Simulation summary

formula  symmetry  theory  mean atomic volume [Å3/atom]
TeSO₄  Ima2  HSE06 hybrid DFT  15
CuSr  R-3m  DFT (PBEsol)  30
RuAgO4  P-1  r2SCAN meta-GGA  12
Al₃NiMn₂  P4/mmm  SevenNet-0 (machine-learned potential)  13
MoRu6Al5  Immm  PET-OMAD-S (machine-learned potential)  13
HgNO₃I  Pnma  rVV10  20
Ba2AsH  P4/nmm  r2SCAN meta-GGA  29
Y₃Ge₂  P4/mbm  r2SCAN meta-GGA  25
SbScO₃  R3m  DFT (PBEsol)  15
Ag₇ZnPt  Imm2  r2SCAN meta-GGA  17
InSrN  P4/nmm  PET-MAD-S 1.6 (machine-learned potential)  21
Y₄Po₃Te  Pm-3m  HSE06 hybrid DFT  31